Simulation summary

Within r2SCAN, the (100) surface of CaLa₂Ni₂ (space group No. 65) (8.3 Å thin film) is found to have a density of states within about 0.2 eV of the Fermi level of 0.942 states/eV per atom.

A neutral O interstitial defect (Oᵢ) in Ir₈Pt (space group No. 139) (cell size N_atoms = 27) was studied in HSEsol, where its density of states within about 0.4 eV of the Fermi level equals 0.735 states/eV per atom.

Within r2SCAN, a neutral Ba-site vacancy (VBa) in ordered Ba₀.₅Sr₀.₅MgSi (space group No. 99) (relative to the pure elements, supercell of 24 atoms) is found to have a defect formation energy of 2.83 eV.

Within AM05+U, Mg4Zn3NiO8 (space group P3m1) is found to have a largest spin moment on one atom of 1.780 μB.

Within r2SCAN, vanadium replacing Zn (site 1 of 2) in ordered Mg₀.₂₅Cd₀.₂₅Zn₀.₅Te (space group No. 82) (substituted fraction x = 1/8) is found to have a net spin moment of the cell of 3 μB and a largest spin moment on one atom of 2.687 μB.

Within r2SCAN, a neutral vanadium-site vacancy (v_V) in VNbCSn (space group No. 187) (cell size N_atoms = 32) is found to have a density of states within about 0.4 eV of the Fermi level of 0.596 states/eV per atom.

HfCrP (space group No. 62) was studied in PBEsol, where its density of states within about 0.4 eV of the Fermi level equals 0.849 states/eV per atom, its spin polarisation near the Fermi level equals 32.10 % and its largest spin moment on one atom equals 0.862 μB.

Neutral antisite La on the Ba sublattice (LaBa) (8-fold site) in Ba₃LaAu₄ (space group No. 123) (relative to the pure elements, supercell of 32 atoms) was studied in HSE06 (remark: doubtful: it includes the strain energy of another functional's geometry), where its defect formation energy equals -0.18 eV.